DFT results

Crystal	Symmetry	System	Method	Remark	Result
Co4Ga3Al	P4/mmm	(110) surface, 8.0 Å film	PBEsol	-	average DOS within approximately ±0.2 eV of the Fermi level 0.804 states/eV per atom
TiAgAl2	I-4m2	(100) surface, 5.8 Å film	HSE12	-	WF 4.00 eV
Mg2Rh4SnGe	P4/mmm, #123	-	r2SCAN	-	unit cell dimension a 4.338 Å; unit cell dimension c 6.245 Å
Ga2AlN3	P31m	neutral Al interstitial, 36-atom cell	r2SCAN	-	largest atomic shift in the host crystal 0.594 Å
Sr2Sn (001)	Pnma, #62	film thickness 10.0 Å	HSEsol	-	ionization potential (IP) 2.71 eV
ZrTiSnS6	-	neutral Sn monovacancy in a sheet, supercell of 36 atoms	HISS	-	computed width of the largest electronic gap close to E_F 1.921 eV; computed energy separation between the highest filled and lowest empty states 1.921 eV
Y2VIr3	R-3m	neutral Y-on-Ir antisite, 24-atom cell, from the pure elements	HSE06	doubtful: it includes the strain energy of another functional's geometry	E_f 3.68 eV
La3ZnO	Imma, #74	neutral antisite La on the Zn sublattice, supercell of 30 atoms	LDA	-	average DOS within approximately ±0.4 eV of the Fermi level 0.738 states/eV per atom
CuAgSb2S4	Pmn2_1, #31	-	r2SCANh	-	computed band-gap energy 1.62 eV
MnGa2SbO8	Cmmm, #65	neutral O monovacancy (next to 2 Ga and 1 Sb), 24-atom simulation cell, with respect to the elemental phases	BEEF-vdW	doubtful: it includes the strain energy of another functional's geometry	E_f 0.93 eV
hexagonal YGaO3	P6_3cm, #185	Re substituting for Ga, 1/6 substitution	SCAN+rVV10	-	net spin magnetisation per cell 4 μB; max. atomic spin moment m_s 2.997 μB
alpha-PbO2-type SnO2	-	P substituting for Sn, 1/8 substitution	r2SCAN	-	unit cell dimension a 4.688 Å; lattice parameter b 5.675 Å; unit cell dimension c 5.188 Å; average distance from the dopant site to its 6 nearest neighbors 1.778 Å; atomic volume change ΔΩ/Ω_0 -3.091 %
Sc2IrO6	P4_2/mnm, #136	neutral antisite Sc on the Ir sublattice, 36-atom simulation cell, with respect to the elemental phases	SevenNet-l3i5 (machine-learned potential)	-	E_f -3.74 eV
Hf5NbN6	R32, #155	vanadium substituting for Hf (site 2 of 2), 1/20 substitution	PET-MAD-S 1.6 (machine-learned potential)	-	energy of substitution 1.70 eV
Ta4CoSi (101)	P4/mcc, #124	film thickness 7.7 Å	HISS	doubtful: it includes the strain energy of another functional's geometry	surface energy γ 3.13 J/m²
Y3Sc3AsS5	Cm, #8	-	r2SCAN	-	bulk elastic modulus 97 GPa